Within MACE-MPA-0 (machine-learned potential), CoPt3Si4 (I4mm, tetragonal) is found to have an elastic constant C44 of 79.49 GPa, a Poisson's ratio (Hill average) of 0.340, a longitudinal speed of sound in a polycrystal of 5.131 km/s, a transverse speed of sound in a polycrystal of 2.529 km/s and an elastic Debye temperature of 352.9 K. Sc2RuFeO6 (R3) was studied in CHGNet 0.3.0 (machine-learned potential), where its elastic constant C44 equals 35.93 GPa, its Poisson's ratio (Hill average) equals 0.375, its longitudinal speed of sound in a polycrystal equals 5.838 km/s, its transverse speed of sound in a polycrystal equals 2.609 km/s and its elastic Debye temperature equals 389.5 K.